Q: What does LAK on r2SCAN geometries give for an O atom (bonded to 4 In; 3.27 Å from the defect) at an O vacancy (charge +2; the missing O was bonded to 1 In, 1 Ga and 1 Zn; nearest metals In at 2.2 Å, Ga at 2.5 Å, Zn at 2.7 Å, Zn at 2.7 Å and In at 3.5 Å) in amorphous In-Ga-Zn oxide (In:Ga:Zn = 3:2:1) (remark: such values missed their lab check; a learned potential made the glass)?
A: The quadrupole coupling C_Q of ¹⁷O is 1.52 MHz.

Task: estimate the r2SCAN result for an O atom (bonded to 1 In and 2 Ga; 3.32 Å from the defect) at interstitial H (charge -1; as a hydroxyl; nearest metals In at 2.4 Å, In at 2.5 Å, In at 2.5 Å, In at 2.9 Å and Ga at 3.2 Å) in amorphous In-Ga oxide (In:Ga = 2:1) (remark: such values missed their lab check; a learned potential made the glass; it may ionize in a larger cell; metals trap two of the electrons, and in HSE06 such forms are almost never as stable as charge +1; includes a lasting rearrangement of the glass).
Answer: quadrupole coupling C_Q of ¹⁷O 5.58 MHz and field-gradient asymmetry η 0.28

Q: What does LAK on r2SCAN geometries give for an O atom (bonded to 2 Ga and 2 Zn; 3.46 Å from the defect) at an O vacancy with one H 3.9 Å away (charge -1; as H on metal; the missing O was bonded to 1 In, 2 Ga and 1 Zn; the metals nearest to the vacant site are Zn at 1.5 Å, Ga at 1.8 Å, Ga at 2.1 Å, Zn at 2.6 Å and In at 3.6 Å) in amorphous In-Ga-Zn-O (In:Ga:Zn = 2:3:1) (remark: such values missed their lab check; a learned potential made the glass; metals trap two of the electrons, and in HSE06 such forms are almost never as stable as charge +1)?
A: The quadrupole coupling C_Q of ¹⁷O is -3.14 MHz.

Q: What does LAK on r2SCAN geometries give for an O atom (neighbours Ga at 1.77 Å (which has 4 O), Ga at 1.78 Å (4 O); 3.11 Å from the defect) at interstitial H (charge -1; as H on metal; nearest metals Ga at 1.5 Å, In at 2.5 Å, Ga at 2.8 Å, Ga at 2.9 Å and Ga at 3.2 Å) in amorphous indium-gallium oxide (1:5 In:Ga) (remark: such values missed their lab check; a learned potential made the glass; usually not the lowest form at this charge)?
A: The quadrupole coupling C_Q of ¹⁷O is -5.74 MHz and the field-gradient asymmetry η is 0.49.